DFT results

reaction Ru(CH3)Cp(CO)2* → Ru(CH3)(CO)2* + (Cp)* on Ru(0001) precovered with 7.5 CO per nm², periodic surface cell of 1.59 square nanometres
functional: harmonic transition-state theory on r2SCAN+rVV10//rev-vdW-DF2
remark: the same calculation in rev-vdW-DF2 missed its lab check on clean surfaces' barriers; the barrier may be too high, as the path starts above the reactants' lowest state; the path may rise further; only an estimate, as no saddle converged; may be too fast, as any rise to the separated fragments isn't counted
log10 of the forward rate constant in s⁻¹ at 200 °C: 0.6
log10 of the forward rate constant in s⁻¹ at 300 °C: 2.8
log10 of the forward rate constant in s⁻¹ at 400 °C: 4.3
base-10 logarithm of the reaction probability per incident gas molecule at 300 °C, if not blocked by the layer: 0.0

the reaction Al(CH3)F2* → AlF2* + CH3* on Pt(111)
functional: harmonic transition-state theory on r2SCAN+rVV10//rev-vdW-DF2
remark: the same calculation in rev-vdW-DF2 missed its lab check on barriers; a bond is so stretched that an adsorbate may be little more than its pieces
log10 of the forward rate constant in s⁻¹ at 200 °C: 11.6
log10 of the forward rate constant in s⁻¹ at 300 °C: 11.8
log10 of the forward rate constant in s⁻¹ at 400 °C: 11.9

MoO2Br2* dissociation to MoOBr2* + O* on CO/Mo(110) with 10.7 CO species/nm², periodic surface cell of 1.12 square nanometres
functional: harmonic transition-state theory on r2SCAN+rVV10//rev-vdW-DF2
remark: the same calculation in rev-vdW-DF2 missed its lab check on clean surfaces' barriers; it may split as it lands; the saddle has no imaginary mode on a rigid slab; may be too fast, as any rise to the separated fragments isn't counted; further bonds break past the saddle
log10 of the forward rate constant in s⁻¹ at 200 °C: 4.3
log10 of the forward rate constant in s⁻¹ at 300 °C: 5.6
log10 of the forward rate constant in s⁻¹ at 400 °C: 6.6

reaction MoCl5* → MoCl4* + Cl* on Si-terminated tetragonal MoSi2(112) precovered with 3.2 N(CH3)2 per nm², periodic surface cell of 1.24 square nanometres
functional: harmonic transition-state theory on RPBE//rev-vdW-DF2
remark: may be too fast, as any rise to the separated fragments isn't counted; the reactant is unbound in this method, so this means little
log10 of the forward rate constant in s⁻¹ at 200 °C: 8.5
log10 of the forward rate constant in s⁻¹ at 300 °C: 9.3
log10 of the forward rate constant in s⁻¹ at 400 °C: 9.8

reaction H2* + Br* → HBr* + H* on Si-terminated ZrSi2(021) (axes c < a < b)
functional: harmonic transition-state theory on optB88-vdW//rev-vdW-DF2
remark: the same calculation in rev-vdW-DF2 missed its lab check on barriers
log10 of the forward rate constant in site⁻¹ s⁻¹ at 200 °C and unit coverages: -0.8
log10 of the forward rate constant in site⁻¹ s⁻¹ at 300 °C and unit coverages: 1.5
log10 of the forward rate constant in site⁻¹ s⁻¹ at 400 °C and unit coverages: 3.2
log10(k_rev/s⁻¹) at 300 °C, per site at unit coverages: 10.0

reaction CuI* + H* → Cu* + HI* on Al/Cu-terminated η2-CuAl(001) (axes b < c < a)
functional: harmonic transition-state theory on r2SCAN+rVV10//rev-vdW-DF2
remark: the same calculation in rev-vdW-DF2 missed its lab check on barriers; no saddle, and the path may rise further
log10 of the forward rate constant in site⁻¹ s⁻¹ at 200 °C and unit coverages: -11.4
log10 of the forward rate constant in site⁻¹ s⁻¹ at 300 °C and unit coverages: -7.2
log10 of the forward rate constant in site⁻¹ s⁻¹ at 400 °C and unit coverages: -4.2
log10(k_rev/s⁻¹) at 300 °C, per site at unit coverages: 12.2

cleavage of iodine from surface-bound MoO2I, with MoO2 and I both staying adsorbed, on Mo5Si3(110) terminated by silicon
functional: harmonic transition-state theory on optB88-vdW//rev-vdW-DF2
remark: the same calculation in rev-vdW-DF2 missed its lab check on barriers; an earlier saddle may be higher; no saddle, and the path may rise further
log10 of the forward rate constant in s⁻¹ at 200 °C: 10.1
log10 of the forward rate constant in s⁻¹ at 300 °C: 10.6
log10 of the forward rate constant in s⁻¹ at 400 °C: 11.0
log10(k_rev/s⁻¹) at 300 °C, per site at unit coverages: 10.2

the reaction cyclo[CH2CH2CH2CH2CH2]* → cyclo[CH2CH2CH2CH2CH]* + H* on Rh(100)
functional: harmonic transition-state theory on RPBE//rev-vdW-DF2
remark: the reactant is unbound in this method, so this means little
log10 of the forward rate constant in s⁻¹ at 200 °C: 6.5
log10 of the forward rate constant in s⁻¹ at 300 °C: 7.6
log10 of the forward rate constant in s⁻¹ at 400 °C: 8.4

surface step Ni(CH2CHCH2)2(ads) → Ni(CH2CHCH2)(ads) + CH2CHCH2(ads) on Al/Ni-terminated NiAl(110) with a preadsorbed CH3CH(CH2)CH3 coverage of 2.1 nm⁻², periodic surface cell of 0.94 square nanometres
functional: harmonic transition-state theory on r2SCAN+rVV10//rev-vdW-DF2
remark: the same calculation in rev-vdW-DF2 missed its lab check on clean surfaces' barriers; may be too fast, as any rise to the separated fragments isn't counted
log10 of the forward rate constant in s⁻¹ at 200 °C: 7.9
log10 of the forward rate constant in s⁻¹ at 300 °C: 9.0
log10 of the forward rate constant in s⁻¹ at 400 °C: 9.7
base-10 logarithm of the reaction probability per incident gas molecule at 300 °C, if not blocked by the layer: 0.0

dissociation of adsorbed CH3C(CH)OH into adsorbed CH3C(CH)O and H on the Al/Ru-terminated RuAl(110) surface
functional: harmonic transition-state theory on r2SCAN+rVV10//rev-vdW-DF2
remark: the same calculation in rev-vdW-DF2 missed its lab check on barriers; the slab's lower magnetic state isn't used
log10 of the forward rate constant in s⁻¹ at 200 °C: 7.9
log10 of the forward rate constant in s⁻¹ at 300 °C: 8.8
log10 of the forward rate constant in s⁻¹ at 400 °C: 9.4
log10(k_rev/s⁻¹) at 300 °C, per site at unit coverages: -1.3

reaction cyclo[C(CH)CHCHCHCH]* → cyclo[CCHCHCHCH]* + CH* on Si-terminated HfSi(210) (axes b < c < a)
functional: harmonic transition-state theory on RPBE//rev-vdW-DF2
log10 of the forward rate constant in s⁻¹ at 200 °C: -3.8
log10 of the forward rate constant in s⁻¹ at 300 °C: -0.8
log10 of the forward rate constant in s⁻¹ at 400 °C: 1.3
log10(k_rev/s⁻¹) at 300 °C, per site at unit coverages: -3.5

HI(a) → H(a) + I(a) step on a tetragonal WSi2(112) slab with Si termination and a pre-existing F adlayer of 14.5 atoms per nm², periodic surface cell of 1.24 square nanometres
functional: harmonic transition-state theory on rev-vdW-DF2
remark: this method missed its lab check on clean surfaces' barriers; the surface itself rearranges; the layer rearranges into a lower form than its reference; the layer has a lower arrangement that the search missed; counts from the reactant's rearranged layer; the top may be too high, as its layer is in a higher form than the reactant's; may include a further rebuilding of the surface
log10 of the forward rate constant in s⁻¹ at 200 °C: 5.6
log10 of the forward rate constant in s⁻¹ at 300 °C: 6.7
log10 of the forward rate constant in s⁻¹ at 400 °C: 7.4

H2_ads → 2 H_ads on Ir(211) (preadsorbed acac, 2.2 nm⁻²), 1.82 nm² cell, acac: acetylacetonate
functional: harmonic transition-state theory on r2SCAN+rVV10//rev-vdW-DF2
remark: the same calculation in rev-vdW-DF2 missed its lab check on clean surfaces' barriers; it may split as it lands; the saddle is mainly another motion than the bond's breaking
log10 of the forward rate constant in s⁻¹ at 200 °C: 10.5
log10 of the forward rate constant in s⁻¹ at 300 °C: 10.7
log10 of the forward rate constant in s⁻¹ at 400 °C: 10.8

the reaction Si3H8* → SiH3SiH2* + SiH3* on Si-terminated Mo3Si(110) precovered with 3.0 CO per nm², 1.35 nm² cell
functional: harmonic transition-state theory on RPBE//rev-vdW-DF2
remark: it may split as it lands
log10 of the forward rate constant in s⁻¹ at 200 °C: 8.6
log10 of the forward rate constant in s⁻¹ at 300 °C: 9.4
log10 of the forward rate constant in s⁻¹ at 400 °C: 9.9

CH2CNCCH(ads) → CHCN(ads) + CH2C(ads) on mixed-terminated (Co/Si) CoSi2(110)
functional: harmonic transition-state theory on rev-vdW-DF2
remark: this method missed its lab check on barriers; the barrier may be far too high, as the path may not begin at the reactant's lowest pose
log10 of the forward rate constant in s⁻¹ at 200 °C: -2.3
log10 of the forward rate constant in s⁻¹ at 300 °C: 0.6
log10 of the forward rate constant in s⁻¹ at 400 °C: 2.6
log10(k_rev/s⁻¹) at 300 °C, per site at unit coverages: 2.4
reactive sticking coefficient at 300 °C (log10): 0.0

the reaction CH3C* → CH2C* + H* on Al/Cu-terminated θ-CuAl2(101)
functional: harmonic transition-state theory on rev-vdW-DF2
remark: this method missed its lab check on barriers
log10 of the forward rate constant in s⁻¹ at 200 °C: 3.0
log10 of the forward rate constant in s⁻¹ at 300 °C: 4.6
log10 of the forward rate constant in s⁻¹ at 400 °C: 5.8

the reaction Al(N(CH3)2)F* → AlF* + N(CH3)2* on Al-terminated Ni2Al3(10-11)
functional: harmonic transition-state theory on rev-vdW-DF2
remark: this method missed its lab check on barriers
log10 of the forward rate constant in s⁻¹ at 200 °C: 4.9
log10 of the forward rate constant in s⁻¹ at 300 °C: 6.3
log10 of the forward rate constant in s⁻¹ at 400 °C: 7.3
log10(k_rev/s⁻¹) at 300 °C, per site at unit coverages: 4.3

reaction NiCp(NO)* → Ni(NO)* + (Cp)* on Ni-terminated δ-Ni2Si(100) (axes b < a < c) precovered with 4.8 I per nm², periodic surface cell of 1.05 square nanometres
functional: harmonic transition-state theory on rev-vdW-DF2
remark: this method missed its lab check on clean surfaces' barriers; the saddle has no imaginary mode on a rigid slab; may be too fast, as any rise to the separated fragments isn't counted
log10 of the forward rate constant in s⁻¹ at 200 °C: 2.8
log10 of the forward rate constant in s⁻¹ at 300 °C: 4.5
log10 of the forward rate constant in s⁻¹ at 400 °C: 5.7
base-10 logarithm of the reaction probability per incident gas molecule at 300 °C, if not blocked by the layer: -1.0

reaction Pt(CH3)2(CO)2* → Pt(CH2)(CH3)(CO)2* + H* on Si-terminated PtSi(011) (axes b < a < c) precovered with 3.8 CH3 per nm², periodic surface cell of 1.58 square nanometres
functional: harmonic transition-state theory on RPBE//rev-vdW-DF2
remark: may be too fast, as any rise to the separated fragments isn't counted; the reactant is unbound in this method, so this means little
log10 of the forward rate constant in s⁻¹ at 200 °C: -1.1
log10 of the forward rate constant in s⁻¹ at 300 °C: 1.3
log10 of the forward rate constant in s⁻¹ at 400 °C: 3.0

the reaction Al(N(CH3)2)3* → Al(N(CH3)2)2* + N(CH3)2* on Al/Sc-terminated Al3Sc(111) precovered with 2.0 (MeCp) per nm², 2.03 nm² cell
functional: harmonic transition-state theory on rev-vdW-DF2
remark: this method missed its lab check on clean surfaces' barriers; the surface itself rearranges; may be too fast, as any rise to the separated fragments isn't counted
log10 of the forward rate constant in s⁻¹ at 200 °C: 7.7
log10 of the forward rate constant in s⁻¹ at 300 °C: 8.6
log10 of the forward rate constant in s⁻¹ at 400 °C: 9.3
base-10 logarithm of the reaction probability per incident gas molecule at 300 °C, if not blocked by the layer: 0.0

decomposition of SiH2CH2CHCH2* into SiHCH2CHCH2* and H* over Ni/Si-terminated NiSi(010) (lattice constants ordered b < a < c)
functional: harmonic transition-state theory on rev-vdW-DF2
remark: this method missed its lab check on barriers
log10 of the forward rate constant in s⁻¹ at 200 °C: 11.3
log10 of the forward rate constant in s⁻¹ at 300 °C: 11.7
log10 of the forward rate constant in s⁻¹ at 400 °C: 11.9
log10(k_rev/s⁻¹) at 300 °C, per site at unit coverages: 9.6

reaction Hf(MeCp)(NH)* → Hf(NH)* + (MeCp)* on Hf/N-terminated HfN(100)
functional: harmonic transition-state theory on rev-vdW-DF2
remark: this method missed its lab check on barriers; close to its periodic image, so may depend on the cell's size
log10 of the forward rate constant in s⁻¹ at 200 °C: -7.3
log10 of the forward rate constant in s⁻¹ at 300 °C: -4.0
log10 of the forward rate constant in s⁻¹ at 400 °C: -1.7
log10(k_rev/s⁻¹) at 300 °C, per site at unit coverages: 4.3

reaction Mo(HN(CH3)2)(N(CH3)2)3N* → Mo(N(CH3)2)3N* + HN(CH3)2* on Mo/N-terminated β-Mo2N(001)
functional: harmonic transition-state theory on r2SCAN+rVV10//rev-vdW-DF2
remark: the same calculation in rev-vdW-DF2 missed its lab check on barriers; only an estimate, as no saddle converged
log10 of the forward rate constant in s⁻¹ at 200 °C: 4.9
log10 of the forward rate constant in s⁻¹ at 300 °C: 6.7
log10 of the forward rate constant in s⁻¹ at 400 °C: 7.9
log10(k_rev/s⁻¹) at 300 °C, per site at unit coverages: -7.9

reaction CCHCHCHC* → CCHCHCC* + H* on Al-terminated D023-ZrAl3(110)
functional: harmonic transition-state theory on RPBE//rev-vdW-DF2
log10 of the forward rate constant in s⁻¹ at 200 °C: 1.9
log10 of the forward rate constant in s⁻¹ at 300 °C: 3.8
log10 of the forward rate constant in s⁻¹ at 400 °C: 5.2
log10(k_rev/s⁻¹) at 300 °C, per site at unit coverages: 5.2